1. monoclinic Bi3SbSeTe5 (Cm, No. 8), isolated sheet, layer count 2: DFT (LDA) (remark: doubtful) ionization potential (IP) 5.46 eV
2. orthorhombic MoW2Si6 (C222, No. 21): DFT (r2SCAN) theoretical E_LUMO − E_HOMO 0.000 eV
3. Pt3SSe5 (P3m1), P substituting for S, 1 in 4: GFN1-xTB (tight binding) N(E) within ~0.4 eV of E_F 0.327 states/eV per atom
4. rhombohedral Sn2CdCaO6 (R3, No. 146): DFT (PBE) ε(0) 12.5
5. rhombohedral GaAlInScO6 (R3, No. 146): MACE-MPA-0 (machine-learned potential) G_H 81.44 GPa, Young's modulus E in the Hill approximation 210.1 GPa, elastic constant C11 322.4 GPa, elastic constant C12 150.1 GPa, elastic constant C13 91.23 GPa, elastic constant C33 231.6 GPa
6. monoclinic Cu2Na2TeO6 (C2/m, No. 12), neutral H interstitial defect (H_i), 33-atom supercell, elemental reference states: PET-OMat-S (machine-learned potential) ΔE_f -0.43 eV
7. trigonal Hg2Cd4SSe5 (P3m1, No. 156), P-for-Se substitution (P_Se) (site 5 of 5), sublattice concentration 1/15: DFT (LDA) substitution energy 1.74 eV
8. (010) orthorhombic Co2FeMn surface (Immm, No. 71), slab thickness = 6.1 Å: DFT (PBE) (remark: doubtful) N(E) within ~0.2 eV of E_F 1.014 states/eV per atom
9. Mg2SO (P4/mmm): PET-OMat-S (machine-learned potential) (remark: doubtful: the cell and its end members may not have kept one structure) mixing enthalpy with respect to Fm-3m MgO and Fm-3m MgS 349.3 meV/atom
10. monoclinic Al2In3P2As3 (Cm, No. 8), neutral Al-on-In antisite (Al_In) (next to 4 As), supercell of 30 atoms: HSE06@PBE theoretical largest gap near E_F 1.052 eV, theoretical E_LUMO − E_HOMO 1.052 eV
11. Zn5S3Te2 (C2), (100) surface, 17.8 Å film: HSE06@PBE electron affinity 3.95 eV
12. trigonal Al2InSb3 (P3m1, No. 156), neutral In-on-Sb antisite (In_Sb) (next to 3 Al and 1 In), 24-atom supercell, elemental reference states: DFT (PBEsol) (remark: doubtful) ΔE_f 1.68 eV
13. (010) orthorhombic Cd3S2Se surface (Imm2, No. 44), slab thickness = 18.8 Å: optB86b-vdW ionization potential (IP) 5.90 eV
14. Bi2OS2 (P4/nmm), sheet, 1 layer: r2SCAN+D3(BJ) electron affinity 3.93 eV
15. (11-20) trigonal In3P2As surface (P3m1, No. 156), slab thickness = 6.3 Å: DFT (LDA) surface energy γ 0.76 J/m²
16. (100) orthorhombic CuMgP surface (Pnma, No. 62), slab thickness = 12.9 Å: DFT (PBE) work function 2.53 eV
17. rhombohedral InAgTe2 (R3m, No. 160): DFT (PBEsol) electronic density of states at the Fermi level N(E_F) 0.185 states/eV per atom, average Fermi velocity 3.877 10⁵ m/s
18. TaNb3As2P2 (Pmm2): DFT (PBEsol) a 3.371 angstrom, lattice parameter b 3.379 angstrom, length of lattice vector c 11.47 angstrom
19. GeHfSn2Si2N8 (Pm): HSE03 theoretical band gap 2.41 eV
20. (110) tetragonal Al2CuNi surface (P4/mmm, No. 123), slab thickness = 6.1 Å: DFT (PBEsol) nearest-neighbor distance averaged over all atoms 2.468 angstrom, extent of the slab's atomic coordinates along the surface normal 4.274 angstrom, minimum interatomic distance 2.389 angstrom
21. hexagonal MoW3S8 (P-6m2, No. 187), neutral S vacancy (V_S) (site 1 of 4), 48-atom supercell, elemental reference states: DFT (PBE) (remark: doubtful: it includes the strain energy of another functional's geometry) ΔE_f 2.96 eV
22. rhombohedral TaSiC2 (R3m, No. 160): DFT (r2SCAN) N(E) within ~0.2 eV of E_F 0.369 states/eV per atom, average Fermi velocity 3.712 10⁵ m/s
23. monoclinic Sc4SeTe5 (Cm, No. 8), isolated sheet, layer count 2: rVV10 cleaving energy 0.38 J/m²
24. rhombohedral NiO (R-3m, No. 166), Cr-for-Ni substitution (Cr_Ni), sublattice concentration 1/14: DFT (PBEsol) (remark: doubtful: the moment doesn't fit the electron count, so bands are partly filled on this k-mesh) cell spin magnetic moment 1.556 μB, max. atomic spin moment m_s 2.724 μB
25. ZrNi2 (Fd-3m), Pt substituting for Ni, 1 in 16: DFT (PBEsol) a 6.913 angstrom, average distance from the dopant site to its 6 nearest neighbors 2.511 angstrom, relative change in mean atomic volume 1.711 %
26. (110) tetragonal Al2AgCo surface (P4/mmm, No. 123), slab thickness = 4.0 Å: DFT (LDA) net magnetic moment μ 0.03 μB/atom
27. MoWTe3Se, isolated sheet: LAK (remark: doubtful) electron affinity 3.63 eV
28. CoMo, slab model of the (101) surface, ~8 Å slab cut parallel to {111} of the cubic parent structure, with Ni occupying the outermost Co sites: LDA (VWN) theoretical band gap 0.00 eV
29. GaSe, As-for-Se substitution (As_Se) in a sheet, sublattice concentration 1/18: HSE06@PBE theoretical largest gap near E_F 1.649 eV, theoretical E_LUMO − E_HOMO 0.649 eV, cell spin magnetic moment 1 μB, max. atomic spin moment m_s 0.179 μB
30. WIrO4 (Cmmm): DFT (PBE) a 6.604 angstrom, lattice parameter b 6.757 angstrom, length of lattice vector c 3.049 angstrom
31. (100) tetragonal ZnAg2SiSe4 surface (I-4, No. 82), slab thickness = 9.0 Å: DFT (PBE) surface energy γ 0.36 J/m²
32. (100) tetragonal WGeSi surface (I4mm, No. 107), slab thickness = 6.5 Å: optB86b-vdW work function 5.02 eV